Calculated properties

According to DFT (PBEsol), beta-gallium oxide (C2/m, no. 12) (-1.5% biaxial strain in the (010) plane) has a static permittivity of 11.8. Experimentally, unstrained Ga2O3 (C2/m) has a static permittivity of 10.2.
According to DFT (PBEsol), Ba2CaZn3O3S3 (R3, no. 146) (-1.5% biaxial strain in the (0001) plane) has a static permittivity of 11.6.
At the DFT (PBEsol) level, Mg2Zn2SSe3 (P3m1) (-1% uniaxial strain along [11-20]) shows a static permittivity of 8.7.
At the DFT (r2SCAN) level, KBe2BO3F2 (R32) (-2.25% biaxial strain in the (10-10) plane) shows a static permittivity of 5.0.
At the DFT (PBEsol) level, RbMg4P2As (P4/mmm) shows a static permittivity of 15.6.
At the DFT (r2SCAN) level, Cs4RbCuO2Te (P4/mmm) (on the lattice of Cs4RbCuO2Se) (remark: doubtful) shows a static permittivity of 8.9.
According to DFT (PBEsol), Cu2GaBS4 (I-42m, no. 121) (remark: doubtful) has a static permittivity of 11.1.
At the DFT (PBEsol) level, MgZnCuInS4 (I-4, no. 82) (+6.75% shear strain between [001] and [110]) (remark: doubtful) shows a static permittivity of 9.9.
At the DFT (PBEsol) level, ordered ZnSe0.4Te0.6 (I-4m2, no. 119) (remark: doubtful) shows a static permittivity of 11.3.
At the DFT (PBEsol) level, HgGaAlS3Se (P1, no. 1) (-2% biaxial strain in the (010) plane) shows a static permittivity of 11.3.
According to DFT (r2SCAN), CdZn2Te3 (Cm, no. 8) has a static permittivity of 10.7.
At the DFT (r2SCAN) level, Mg3Hf2TiIr3Al3 (Imm2) (+1.5% biaxial strain in the (001) plane, other dimensions held) shows a static permittivity of 37.7.
At the r²SCAN+D3(BJ) level, ordered Cd0.5Zn0.5S0.5Se0.5 (P3m1, no. 156) shows a static permittivity of 9.0.
At the DFT (PBEsol) level, KHBr2 (R-3m) (on the lattice of KHCl2) shows a static permittivity of 5.0.
According to DFT (PBEsol), Rb3K2AgO2Te (P-4m2) has a static permittivity of 8.0.
According to DFT (r2SCAN), Mg2GeO4 (Fd-3m) (-1% biaxial strain in the (001) plane) has a static permittivity of 7.9.
According to DFT (PBEsol), IrPS (P213) has a static permittivity of 17.7.
According to DFT (PBEsol), MgCu2SiTe3Se (Cm) (remark: doubtful) has a static permittivity of 12.5.
At the DFT (r2SCAN) level, Rb2CdGeSe4 (I-42m, no. 121) shows a static permittivity of 8.1.
At the DFT (PBEsol) level, potassium tantalate (Pm-3m, no. 221) (remark: doubtful: two programs disagree under PBEsol) shows a static permittivity of 222.9. Experiment gives it a static permittivity of 243 (perovskite, 295 K).
According to r²SCAN+D3(BJ)-ATM, half-Heusler TiPtGe (F-43m, no. 216) has a static permittivity of 22.2.
At the r²SCAN+D3(BJ) level, strontium thioaluminate (I422, no. 97) shows a static permittivity of 8.5.
According to DFT (PBEsol), ordered Mg0.2Zn0.8S0.6Se0.4 (R3m, no. 160) (+2.4% uniaxial strain along [1-100]) has a static permittivity of 9.2.
According to DFT (r2SCAN), AgBiSTe (R3m, no. 160) has a static permittivity of 97.7.